Calculated properties

Mo3Nb (space group Fm-3m, No. 225), Mn_Mo center (next to 8 Mo), 16.7% Mn
functional: PBEsol
remark: doubtful: the average over energy may be far from the value at the Fermi level itself, and can even change the other way
electronic DOS in a window of about ±0.4 eV centered on the Fermi energy: 0.698 states/eV per atom